First-principles data

Q: What does SevenNet-l3i5 (machine-learned potential) give for rhombohedral YNiAuZn [R3m] (at the lattice parameters of YNiCuZn) (remark: without LO-TO splitting)?
A: The highest Γ-point phonon frequency is 232 1/cm.

Q: What does r²SCAN+rVV10 give for trigonal TiMoSe3Te [P3m1] (remark: without LO-TO splitting)?
A: The highest Γ-point phonon frequency is 325 1/cm.

Task: estimate the GGA-PBEsol result for monoclinic Mg3Zn3GeO8 [C2/m] (remark: without LO-TO splitting).
Answer: highest Γ-point phonon frequency 592 1/cm

Task: estimate the DFT-LDA result for CdZn3Se3Te [Pmm2] (remark: without LO-TO splitting).
Answer: highest Γ-point phonon frequency 230 1/cm

Q: What does HSE give for trigonal RbCu3TeSe [P3m1] (remark: without LO-TO splitting)?
A: The highest Γ-point phonon frequency is 305 1/cm.

Task: estimate the r²SCAN result for rhombohedral CdHfO3 [R-3] (remark: without LO-TO splitting).
Answer: highest Γ-point phonon frequency 655 1/cm

Task: estimate the rVV10 result for monoclinic GaCl2I [C2/m] (under 6 GPa pressure) (remark: doubtful: it relaxed to a cell whose proportions differ from the given one's by over 8%; without LO-TO splitting).
Answer: highest Γ-point phonon frequency 402 1/cm

Task: estimate the PET-OMat-S (machine-learned potential) result for orthorhombic ZrRhPdCu [Pmmm] (remark: without LO-TO splitting).
Answer: highest Γ-point phonon frequency 211 1/cm

Task: estimate the r²SCAN result for hexagonal BaHOI [P6_3mc] (under 1.5 GPa pressure) (remark: without LO-TO splitting).
Answer: highest Γ-point phonon frequency 3727 1/cm

Q: What does optPBE-vdW give for Hf3Ag [P4/mmm] (remark: without LO-TO splitting)?
A: The highest Γ-point phonon frequency is 150 1/cm.

Task: estimate the PET-OMat-S (machine-learned potential) result for Pb3Zn2Se2Te3 [R3m] (remark: without LO-TO splitting).
Answer: highest Γ-point phonon frequency 171 1/cm

Task: estimate the Stillinger-Weber (force field) result for rhombohedral Hg3CdSe4 [R3m] (remark: without LO-TO splitting).
Answer: highest Γ-point phonon frequency 248 1/cm

Task: estimate the GGA-PBEsol result for hexagonal ZrTiAl6 [P-6m2] (remark: without LO-TO splitting).
Answer: highest Γ-point phonon frequency 360 1/cm

Q: What does HSE give for rhombohedral BaSnS3 [R-3c] (remark: without LO-TO splitting)?
A: The highest Γ-point phonon frequency is 352 1/cm.

Task: estimate the GGA-PBEsol result for tetragonal Cu5InP [P4/mmm] (remark: without LO-TO splitting).
Answer: highest Γ-point phonon frequency 327 1/cm

Q: What does DFT-LDA give for cubic Au3AsSe4 [P-43m] (remark: without LO-TO splitting)?
A: The highest Γ-point phonon frequency is 174 1/cm.

Task: estimate the GGA-PBEsol result for rhombohedral Ca2Pd3In [R-3m] (remark: without LO-TO splitting).
Answer: highest Γ-point phonon frequency 246 1/cm

Task: estimate the GGA-PBEsol result for trigonal MgPd3Ag2 [P-3m1] (remark: without LO-TO splitting).
Answer: highest Γ-point phonon frequency 255 1/cm

Q: What does PET-OMat-S (machine-learned potential) give for triclinic Ba2LaRuO6 [P-1] (remark: not the ground state; without LO-TO splitting)?
A: The highest Γ-point phonon frequency is 704 1/cm.

Q: What does PET-MAD-S 1.6 (machine-learned potential) give for pyrite-type SnO2 [Pa-3] (+1.5% shear strain between [110] and [001]) (remark: without LO-TO splitting)?
A: The highest Γ-point phonon frequency is 663 1/cm.
As measured, unstrained SnO2 (rutile, P42/mnm) has a highest zone-centre phonon of 777 cm⁻¹ (single crystal, B2g mode).

Task: estimate the GGA-PBEsol result for hexagonal MoNi2 [P6/mmm] (remark: without LO-TO splitting).
Answer: highest Γ-point phonon frequency 319 1/cm

Task: estimate the GGA-PBEsol result for rhombohedral AlZrCN [R3m] (remark: without LO-TO splitting).
Answer: highest Γ-point phonon frequency 677 1/cm

Q: What does PET-OMAD-S (machine-learned potential) give for orthorhombic InAl2P2As [Imm2] (remark: without LO-TO splitting)?
A: The highest Γ-point phonon frequency is 426 1/cm.

Q: What does HSEsol give for hexagonal HfCu2 [P6/mmm] ((0001) plane strained biaxially by +1.5%) (remark: without LO-TO splitting)?
A: The highest Γ-point phonon frequency is 218 1/cm.

Q: What does HSEsol+SOC give for tetragonal MoPtAl2 [P4/mmm] ((001) plane strained biaxially by -1%) (remark: without LO-TO splitting)?
A: The highest Γ-point phonon frequency is 362 1/cm.

Q: What does r²SCAN give for CaMg3Se4 [Cm] (at 3 GPa) (remark: without LO-TO splitting)?
A: The highest Γ-point phonon frequency is 332 1/cm.

Q: What does HSE12s give for Ca2PtPd [P4/mmm] (remark: without LO-TO splitting)?
A: The highest Γ-point phonon frequency is 282 1/cm.

Task: estimate the HSE result for hexagonal BaCdGa [P6_3/mmc] (remark: without LO-TO splitting).
Answer: highest Γ-point phonon frequency 140 1/cm

Q: What does GGA-PBEsol give for tetragonal Ba2ScO4 [I4/mmm] (remark: without LO-TO splitting)?
A: The highest Γ-point phonon frequency is 520 1/cm.

Q: What does HSE give for trigonal B3PSb2 [P3m1] (remark: without LO-TO splitting)?
A: The highest Γ-point phonon frequency is 770 1/cm.

Q: What does HSE06+D3 give for AuSbS2 [Pm] (remark: without LO-TO splitting)?
A: The highest Γ-point phonon frequency is 397 1/cm.

Q: What does r²SCAN give for tetragonal Rb2PBr5 [I4mm] (remark: without LO-TO splitting)?
A: The highest Γ-point phonon frequency is 381 1/cm.